{"formula": "NiSi(010) (clean surface, Pnma indexing, b = shortest axis)", "case": "surface Si atom (bonded to 4 Ni and Si, and to S of the adsorbate; level with the adsorbate-free surface's top heavy atom) beside intact adsorbed thiophene, at a coverage of 0.89/nm²", "xc": "r2SCAN+rVV10", "remark": "the thin slab distorts; the surface is metastable, as it has a lower form", "distance from Si to its nearest bonded Ni neighbour [angstrom]": 2.26, "max. Si-Ni bond distance [angstrom]": 2.40, "d(Si–Si) [angstrom]": 2.46, "interatomic distance of the Si-S bond (substrate to adsorbate) [angstrom]": 2.47}